Ba3GeO5 [P-43m, cubic]; OFR2; calculated band gap 2.5 eV
La4BiSbS4 [P4/mmm, tetragonal]; PBEsol (remark: without LO-TO splitting); highest zone-center phonon 308 cm-1
VPtS2Se2 [Pm, monoclinic]; OFR2; magnetic moment 0.2 μB/atom
D022 VPd3 [I4/mmm]; HSE06; density of states within about 0.2 eV of the Fermi level 0.317 states/eV per atom; spin polarisation near the Fermi level 13.03 %; largest spin moment on one atom 1.360 μB
NaHTe [P21/m, monoclinic]; PBEsol; density 3.640 g/cm³; mean distance to the nearest neighbour 2.038 Å; lattice constant a 4.411 Å; lattice constant b 4.874 Å; lattice constant c 6.607 Å; β of the conventional cell 103.1 °
wolframite-type MnWO4; PBEsol+U; largest spin moment on one atom 4.108 μB [experiment: ordered moment = 4.42 μB (for Mn)]
Sr2CPNIBr [Pm]; GLLB-SC (remark: doubtful); electron effective mass 2.35 m_e
MgHg5Se6 [R32, rhombohedral]; r2SCAN+D3(BJ); calculated band gap 0.0 eV